formula, system, functional, remark, shortest Cl-Hf bond length between adsorbate and surface [Å], shortest Mo-N bond length between adsorbate and surface [Å], shortest Mo-O bond length between adsorbate and surface [Å], "shortest H-bond distance r(H···Cl), surface O-H donor [Å]", largest Δr(Mo–Cl) upon adsorption [Å]
"MoCl5 adsorbed on aminated monoclinic HfO2(001), with 3.8 bridging NH2 and 3.8 bridging OH per nm²", "coverage 0.95 per nm², intact", r2SCAN+rVV10, "partly dissociated, with a bond stretched by over 18%; the surface is metastable, as it has a lower form", 2.65, 2.30, 1.94, 2.34, 0.431